Within DFT-r2SCAN, MgHfPdIn (F-43m) is found to have an energy of formation of -0.40 eV/atom. Within DFT-r2SCAN, Ra2BiTaO6 (R-3) is found to have an energy of formation of -2.71 eV/atom. Within r²SCAN+U, NaFe₄Mo₅O₂₀ (P-1) is found to have an energy of formation of -1.89 eV/atom. K₂AgCuF₆ (Fm-3m) was studied in r²SCAN+U, where its energy of formation equals -2.22 eV/atom. Ni₅FeO₄(BO₃)₂ (Pmc2₁) was studied in r²SCAN+U, where its energy of formation equals -1.71 eV/atom. La₄AuGeN (Cmcm) was studied in DFT-r2SCAN, where its energy of formation equals -0.99 eV/atom. Within DFT-r2SCAN, LiAcNpO₅ (C2/c) is found to have an energy of formation of -3.17 eV/atom. NbRhP₂ (Pnma) was studied in DFT-r2SCAN, where its energy of formation equals -0.91 eV/atom.